First-principles data

DFT-r2SCAN predicts that Dy$_{3}$Mg$_{6}$Ge$_{5}$ in #166 (remark: 4f levels left out) has a computed band gap of 0.00 eV. r2SCAN+U predicts that Ba$_{2}$NiIrO$_{6}$ in #225 has a ρ$_{calc}$ of 7.89 g/cc and a decomposition energy ΔE$_{d}$ (compound minus competing phases) of -27 meV per atom. DFT-r2SCAN gives EuTiSbO₆ in P312 (remark: the magnetic order is undecided) a magnetization M of 0.67 Bohr magnetons per atom. DFT-r2SCAN predicts that LiAsO$_{3}$ in #70 has a magnetization M of 0.00 Bohr magnetons per atom. DFT-r2SCAN gives Ba$_{2}$PdO$_{2}$F$_{2}$ in #139 a site magnetic moment (max.) of 0.09 μB, a magnetic polarization J of 0.02 T and an absolute spin polarisation at the Fermi level of 43 %. DFT-HSE06 predicts that RbAl(SO4)2 in P-3m1 has a computed minimum direct band gap of 7.70 eV. DFT-HSE06 gives La$_{2}$SnTe$_{3}$ in #137 a computed band gap of 0.39 eV. DFT-r2SCAN predicts that K3MnCrO8 in R3m has a formation enthalpy of -1.88 eV atom⁻¹.